Simulation summary

At the DFT code (r2SCAN, Freysoldt) level, Al45Ga1B2N48 doped with germanium shows a (+/−) CTL depth of 0.297 eV, an effective U of -0.244 eV and an energy for optical ionization of 2.02 eV.
At the VASP (PBEsol, Makov-Payne) level, Sn in Al30Ga18N48 at −1% strain shows a (+/−) CTL depth of 0.0150 eV and an effective U of 0.0628 eV.
According to VASP (PBEsol, Makov-Payne), Al48N48:O at a strain of −1% has a (+/−) CTL depth of 0.172 eV, an effective U of -0.227 eV and an energy for optical ionization of 1.89 eV.
At the HSE (32% exact exchange) with Kumagai-Oba charge correction level, Al39Ga6In3N48 doped with tin shows a (+/−) CTL depth of 0.609 eV, an effective U of -0.282 eV and an energy for optical ionization of 2.20 eV.
At the VASP (PBEsol, Makov-Payne) level, Al39Ga8In1N48 doped with oxygen shows a (+/−) CTL depth of -0.431 eV and an energy for optical ionization of 0.223 eV.
According to VASP (PBEsol, Makov-Payne), Al16Ga28B4N48:Se at a strain of −1% has a (+/−) CTL depth of -0.352 eV and an energy for optical ionization of 0.666 eV.
According to our DFT code (r2SCAN, Freysoldt), Al42In6N48 doped with sulfur has a (+/−) CTL depth of -0.447 eV and an energy for optical ionization of 0.471 eV.
At the VASP (PBEsol, Makov-Payne) level, Al28Ga20N48:Se at a strain of +1% shows a (+/−) CTL depth of -0.607 eV, an effective U of 1.30 eV and an energy for optical ionization of 0.00784 eV.
According to VASP (PBEsol, Makov-Payne), Al38Ga10N48 doped with germanium has a (+/−) CTL depth of 0.0155 eV, an effective U of 0.0721 eV and an energy for optical ionization of 1.58 eV.
According to VASP (PBEsol, Makov-Payne), Al14Ga34N48:Sn at a strain of +2% has a (+/−) CTL depth of -0.763 eV and an effective U of 1.60 eV.
At the VASP (PBEsol, Makov-Payne) level, Al12Ga36N48:Ge at a strain of +1% shows a (+/−) CTL depth of -0.980 eV and an energy for optical ionization of 0.452 eV.
According to HSE (32% exact exchange) with Kumagai-Oba charge correction, Al44Ga4N48 doped with selenium has a (+/−) CTL depth of 0.441 eV and an energy for optical ionization of 1.52 eV.
According to our DFT code (r2SCAN, Freysoldt), Al43Ga5N48 doped with silicon has a (+/−) CTL depth of -0.313 eV, an effective U of 0.735 eV and an energy for optical ionization of 1.20 eV.
At the DFT code (r2SCAN, Freysoldt) level, Sn in Al36Ga12N48 at +1.5% strain shows a (+/−) CTL depth of 0.146 eV, an effective U of -0.0856 eV and an energy for optical ionization of 1.27 eV.
At the HSE (32% exact exchange) with Kumagai-Oba charge correction level, Sn in Al38Ga8B2N48 at −1.5% strain shows a (+/−) CTL depth of 0.728 eV, an effective U of -0.0574 eV and an energy for optical ionization of 2.17 eV.
According to our DFT code (r2SCAN, Freysoldt), Al46In2N48:C at a strain of +2% has a (+/−) CTL depth of 1.21 eV and an effective U of 0.860 eV.
According to our DFT code (r2SCAN, Freysoldt), Al32Ga12In4N48:C at a strain of +2% has a (+/−) CTL depth of 0.302 eV and an effective U of 2.58 eV.
According to VASP (PBEsol, Makov-Payne), C in Al18Ga28In2N48 at +2% strain has a (+/−) CTL depth of -0.395 eV, an effective U of 0.863 eV and an energy for optical ionization of 0.485 eV.
At the HSE (32% exact exchange) with Kumagai-Oba charge correction level, Al41Ga7N48 doped with sulfur shows a (+/−) CTL depth of 0.219 eV and an effective U of 0.146 eV.